DFT results

## (101) face of α-cristobalite (SiO2) bearing 4.9 single silanols (≡Si–OH) per square nanometre, reaction O-BF2* + H2O → O-BF(OH)* + HF (co-reactant's ligand exchange; following O-H* + BF3 → O-BF2* + HF; the grafted B is bonded to one O of the surface), 1.63 nm² surface cell
transition-state theory on HSE06-D3(BJ)//r2SCAN+rVV10 results
remark: r2SCAN+rVV10 missed its lab check on barriers; the products lie above the transition state
log10(r/s⁻¹) per free site from the gas at 1 Torr and 100 °C: 1.9
log10(r/s⁻¹) per free site from the gas at 1 Torr and 200 °C: 1.5
log10(r/s⁻¹) per free site from the gas at 1 Torr and 300 °C: 1.3
log10(r/s⁻¹) per free site from the gas at 1 Torr and 400 °C: 1.2
log10 of the rate constant (s⁻¹) for reaction from the adsorbed state at 100 °C: 2.7
log10 of the rate constant (s⁻¹) for reaction from the adsorbed state at 200 °C: 4.8